When the reaction Hf* + 4 F* + 2 SiCl4(g) → Hf vacancy + HfF2Cl2(g) + 2 SiFCl3(g) at a top Hf atom (originally bonded to 5 F and 1 O) on a-HfO2 surface, F surface density 6.7 nm⁻² (1.19 nm² cell) is calculated with RPBE//r2SCAN+rVV10 (remark: r2SCAN+rVV10 missed its lab check on which materials etch; one patch of a glass that a learned potential made; the surface is metastable, as it has a lower form), the total reaction energy per atom removed is 1.03 eV.